Calculated properties

## bare Mo(110), reaction Mo(NtBu)2(NMe2)2 → Mo(NtBu)2(NMe2)* + NMe2* (Mo(NtBu)2(NMe2)2 = bis(tert-butylimido)bis(dimethylamido)molybdenum) at a full inhibitor layer of bis(dimethylamino)dimethylsilane (bound by SiMe2(NMe2)2 → SiC6H17N2* + ½ H2; 2.0 per nm²), 1.54 nm² cell
r²SCAN+rVV10 results
remark: not checked against measurements; a higher saddle may lie on the way; an unconfirmed saddle; the inhibitors move aside, over an unknown barrier
transition-state energy relative to the separated reactants: 2.71 eV
reaction barrier from the adsorbed state: 3.48 eV
shift of the transition-state energy by the inhibitor, inhibited less uninhibited surface, each at its best site: 7.37 eV

## amorphous hydrogenated carbon (a-C:H) containing 36 at.% hydrogen (C96H54 model), reaction C=C + H2O → C(OH)-CH of one molecule with one C=C bond, at one 1.35 Å bond picked for a low transition state, with the attacked C bonded to 3 C, and the double bond's other C to 3 C at angles of 109° and 115° to the bond
r²SCAN on r²SCAN+rVV10 geometries results
remark: barely checked against measurements; the glass is a bond-switching model; probably about 0.2 eV too low, to judge by coupled cluster on molecules
transition-state energy relative to the gas-phase molecule and pristine glass: 1.88 eV
E_act with respect to the molecule's most favorable state next to the bond: 1.89 eV

## NH/TiN(111) (1 ML, adsorbed at the next-layer N sites), reaction N-H* + MoO2Cl2 → N-MoOCl2(OH)*, supercell area of 0.93 nm²
r²SCAN+rVV10 results
remark: this method missed its lab check on barriers
transition-state energy relative to the separated reactants: -0.48 eV

## amorphous SiO2 with 4.1 OH per nm², reaction [C4H7O2]* + Mo(CO)6 → [C4H7O2]Mo(CO)5* + CO at a full inhibitor layer of butanoic acid (bound by nPrCOOH + OH* → C4H7O2* + H2O; 3.4 per nm²), 1.45 nm² cell
r²SCAN+rVV10 results
remark: not checked against measurements; an unconfirmed saddle; one patch of a glass that a learned potential made; the slab has a lower form
transition-state energy relative to the separated reactants: 0.43 eV
reaction barrier from the adsorbed state: 0.98 eV